First-principles data

At the PBE0-D3(BJ)//ωB97X-D3(BJ) level, the gas-phase ion-pair formation e⁻ + Co(CO)2(NO)(PMe3) → Co(CO)2(NO)⁻ + PMe3⁺ + e⁻ (remark: not checked against measurements) shows a thermochemical threshold at 0 K of 7.61 eV.
At the rev-vdW-DF2//r²SCAN+rVV10 level, the reaction HF(g) → HF(surface, split or whole) on (0001) surface of fluorinated α-Al2O3, 15.3 bridging fluorine atoms per nm², with a further 4.4 HF per nm² adsorbed (1.37 nm² supercell) (remark: not checked against measurements; a rebuilt layer, which a real surface needn't reach) shows a mean reaction energy between zero coverage and this coverage of -0.72 eV and a ΔEr averaged over the coverage interval starting at 2.9 nm⁻² and ending at this coverage of -0.84 eV.